Simulation summary

RPBE run on (11-20)-oriented FeCo4Al surface in P3m1, #156, slab: large finished: adsorption energy of O by RPBE = -0.455 eV
r²SCAN+rVV10 run on (010)-oriented Ag2HgSiTe3S surface in Cm, #8 finished: surface energy = 0.44 J/m²
r²SCAN+D4 run on Ce2PI2 in P-3m1 finished: density = 5.41 g/cm³, energy above competing phases = -61 meV/atom, states at Fermi level = 0.46 per eV per atom
r²SCAN run on Zr3Cu4Si2 in P-62m, #189 finished: net magnetic moment = 0.00 μB per atom
PBEsol run on FeCo4 in I4/m, compare: elements finished: volume in PBEsol = 10.74 Å³ per atom, formation energy in PBEsol = 0.063 eV per atom, largest moment on an atom in PBEsol = 2.62 μB
the study of a defect (r²SCAN, against HSE06's band edges) run on MgCdSi2P4 in I-4, #82, indium incorporated on the silicon sublattice finished: defect's formation energy in mid-gap, under the growth that favours it = 0.91 eV, defect's formation energy in mid-gap on its cheapest site, under the growth that favours it = 0.90 eV
r²SCAN run on huntite-type YGa3(BO3)4 finished: density = 4.62 g/cm³, energy above competing phases = 5 meV/atom, cohesive energy = 6.17 eV/atom
r²SCAN run on BaCu9Ge4 in I4/mcm finished: formation energy = -0.17 eV per atom
HSE06 with spin-orbit coupling where it matters, at 300 K run on Y3Ga5O12 in Ia-3d, #230 finished: density-of-states mass of the electrons in HSE06 = 0.34 mₑ
r²SCAN run on Ba3Ca2Au3 in Cmcm, #63 finished: density = 6.43 g/cm³, cohesive energy = 3.20 eV/atom
PBEsol run on Cu3Ge in P63/mmc, #194 finished: volume = 12.2 Å³ per atom
r²SCAN run on La3SbO7 in Cmcm, (110) surface finished: surface energy = 1.09 J/m²